Within DFT-LDA, O$_2$Si in No. 5 (uniaxial strain ε = -0.75% along [100]) is found to have a strain energy E$_s$ of 0.120 meV/atom and a uniaxial tensile stress (negative in compression) of -0.319 GPa.